Pt8 Ru1 in I4/mmm, no. 139; SCAN+rVV10; average DOS within approximately ±0.4 eV of the Fermi level: 1.437 states/eV per atom
Cs1 Cu3 K2 Sb2 in R-3m, no. 166, K_Cs^0, 32-atom cell; r2SCAN; average nearest-neighbor outward relaxation at the defect site: -0.061 Å; max. displacement of host atoms: 0.190 Å
BaPtBi in P-6m2, neutral H interstitial, 24-atom cell; PBEsol; average DOS within approximately ±0.4 eV of the Fermi level: 0.621 states/eV per atom
Pd13Al9 in P-3m1, Pt substituting for Pd (site 1 of 4), 1 in 26; SCAN+rVV10 (remark: doubtful: it includes the strain energy of another functional's geometry); substitution energy: -0.15 eV
La1 Mg4 Sr3 in P4/mmm, no. 123, Na_Sr (8-fold site), 1 in 12; PBEsol; average DOS within approximately ±0.4 eV of the Fermi level: 0.926 states/eV per atom
Sn4CdHgSe2Te4 in C2; PET-OMat-S (machine-learned potential); average volume per atom: 30.0 Å³ per atom
Ta8Ru in I4/mmm, (100) surface, 9.7 Å film; MS-B86bl; vacuum work function: 3.79 eV
Al1 Fe1 Hf1 Pt1 in F-43m, no. 216, (110) surface plane, 4.4 Å film; HSE06 (remark: doubtful); spin polarization near the Fermi level: -16.76 %